DFT results

formula	symmetry	case	functional	remark	result
bare (100)-oriented Ge surface reconstructed into a p(2×2) pattern of tilted dimers	-	B2H6 adsorbed, 1.28 nm² cell	transition-state theory on optB88-vdW//r2SCAN+rVV10	not checked against measurements	Arrhenius activation energy E_a,des for desorption of the intact molecule, T = 250 °C 0.30 eV; log10[k_des,mol (s⁻¹)] at 150 °C 11.2; log10[k_des,mol (s⁻¹)] at 250 °C 11.9; log10[k_des,mol (s⁻¹)] at 350 °C 12.3; log10[k_des,mol (s⁻¹)] at 450 °C 12.6
hexagonal La2O3	P-3m1	substitutional Ti on the La site	DD-RSH-CAM	this method missed its lab check on levels	free-to-bound emission linewidth at room temperature (hole capture in charge state 0) 0.85 eV